Computed values

| Crystal | System | Functional | Remark | Result |
|---|---|---|---|---|
| clean (111) surface of copper | H2 adsorbed on a full inhibitor layer of 1,3-dimethylimidazol-2-ylidene (bound by IMe → C5H7N2* + ½ H2; 3.4 per nm²), 1.48 nm² supercell | r2SCAN+rVV10 | - | shortest distance from the molecule's H to the surface's H 2.51 Å; net Bader charge of the adsorbed molecule -0.01 e |
| amorphous MoO3 with 4.1 OH per nm² (a model of molybdenum's native oxide), carrying the product of O-H* + Ru(dmpd)2 → O-Ru(dmpd)* + Hdmpd | H2 adsorbed, 1.46 nm² supercell | r2SCAN+rVV10 | one patch of a glass that a learned potential made; the precursor's own reaction is doubtful | shortest distance from the molecule's H to the surface's H 2.03 Å; net Bader charge of the adsorbed molecule 0.01 e |
| Si(100)-(2×1), with one H on each dimer atom, carrying the product of Si-H* + Ru(cymene)(chd) → Si-Ru(cymene)(chd·H)* | H2 adsorbed, 1.18 nm² supercell | r2SCAN+rVV10 | the precursor's own reaction is doubtful | shortest distance from the molecule's H to the surface's H 2.46 Å |
| amorphous HfO2 (6.7 OH·nm⁻²) following chemisorption of Ru(chd)(CO)3 as Ru(chd)(CO)2* + CO | H2 adsorbed, 1.19 nm² supercell | r2SCAN+rVV10 | one patch of a glass that a learned potential made | shortest distance from the molecule's H to the surface's H 2.27 Å; net Bader charge of the adsorbed molecule 0.00 e |